Co₈NiAg (P3m1, no. 156), (112̄0) plane strained biaxially by +1% by DFT-PBEsol → εzz (z normal to the (112̄0) plane) -0.741 %
LaHfSbO₆ (P312, no. 149), (112̄0) plane strained biaxially by +0.5% by DFT (r2SCAN) → εzz (z normal to the (112̄0) plane) -0.446 %
Ti₃Al (P6₃/mmc, no. 194), (112̄0) plane strained biaxially by -1% by DFT (r2SCAN) → εzz (z normal to the (112̄0) plane) 0.821 %
ZrTiPd2Si2 (R3m), +0.8% biaxial strain in the (11-20) plane by hybrid DFT (HSE06) → εzz (z normal to the (112̄0) plane) -0.663 %